DFT results

Q: What does LAK on r2SCAN geometries give for an O atom (neighbours Ga at 1.81 Å (which has 4 O), Zn at 1.93 Å (4 O), Ga at 1.95 Å (4 O); 2.59 Å from the defect) at interstitial H (charge -1; as H on metal; nearest metals Ga at 1.6 Å, Zn at 2.0 Å, Zn at 2.4 Å, Ga at 3.1 Å and Zn at 3.1 Å) in amorphous InGaZnO4 cooled from the melt at 3 K/ps (remark: such values missed their lab check; a learned potential made the glass; usually not the lowest form at this charge)?
A: The NQCC C_Q for ¹⁷O is 3.31 MHz and the η_Q is 0.87.